{"compound": "ordered Hf0.5Zr0.5N", "space_group": "#187", "system": "+1.6% biaxial strain in the (0001) plane", "method": "DFT-LDA", "density of states N(E) averaged over approximately EF ± 0.2 eV [states/eV per atom]": 0.258, "strain energy Es [meV/atom]": 11.39, "average of the two in-plane principal stresses (tension taken as positive) [GPa]": 9.965}
{"compound": "TaMnN2", "space_group": "#187", "method": "r2SCAN meta-GGA", "remark": "not the ground state", "density of states N(E) averaged over approximately EF ± 0.2 eV [states/eV per atom]": 0.247, "mean carrier speed at the Fermi energy [10⁵ m/s]": 2.207, "spin polarization near the Fermi level [%]": 84.50, "highest spin moment of any atom [Bohr magnetons]": 3.738}
{"compound": "TiHf2CN2", "space_group": "#164", "system": "on the lattice of Hf2ZrCN2", "method": "DFT (PBE)", "density of states N(E) averaged over approximately EF ± 0.2 eV [states/eV per atom]": 0.379}
{"compound": "Pd3Co3FeMn", "space_group": "#47", "method": "DFT-LDA", "density of states N(E) averaged over approximately EF ± 0.2 eV [states/eV per atom]": 1.272, "spin polarization near the Fermi level [%]": -2.87, "highest spin moment of any atom [Bohr magnetons]": 2.849}
{"compound": "NbErO4", "space_group": "#119", "system": "+2% biaxial strain in the (001) plane", "method": "DFT (PBEsol)", "remark": "doubtful: the average over energy may be far from the value at the Fermi level itself, and can even change the other way", "density of states N(E) averaged over approximately EF ± 0.2 eV [states/eV per atom]": 1.060}
{"compound": "Zr2TaN3", "space_group": "#139", "system": "+4.5% uniaxial strain along [100]", "method": "DFT (PBE)", "density of states N(E) averaged over approximately EF ± 0.2 eV [states/eV per atom]": 0.390}
{"compound": "CuSn2ZnO4", "space_group": "P4mm", "system": "at 8 GPa", "method": "r2SCAN+rVV10", "density of states N(E) averaged over approximately EF ± 0.2 eV [states/eV per atom]": 0.201}
{"compound": "GaTi2", "space_group": "#194", "method": "revPBE", "density of states N(E) averaged over approximately EF ± 0.2 eV [states/eV per atom]": 1.220}
{"compound": "SnInNi2", "space_group": "#225", "system": "-2% biaxial strain in the (001) plane", "method": "vdW-DF-cx", "density of states N(E) averaged over approximately EF ± 0.2 eV [states/eV per atom]": 0.318, "mean carrier speed at the Fermi energy [10⁵ m/s]": 7.986, "strain energy Es [meV/atom]": 5.110, "average of the two in-plane principal stresses (tension taken as positive) [GPa]": -2.504}
{"compound": "MoZrN2", "space_group": "#187", "system": "+1.5% biaxial strain in the (0001) plane, other dimensions held", "method": "DFT (PBE)", "density of states N(E) averaged over approximately EF ± 0.2 eV [states/eV per atom]": 0.254, "mean carrier speed at the Fermi energy [10⁵ m/s]": 2.300}
{"compound": "Sn2Ba2O5Te", "space_group": "#97", "system": "at 2 GPa", "method": "r2SCAN+rVV10", "density of states N(E) averaged over approximately EF ± 0.2 eV [states/eV per atom]": 0.133}
{"compound": "NiS", "space_group": "P4/nmm", "method": "DFT-LDA", "density of states N(E) averaged over approximately EF ± 0.2 eV [states/eV per atom]": 1.028, "mean carrier speed at the Fermi energy [10⁵ m/s]": 3.453}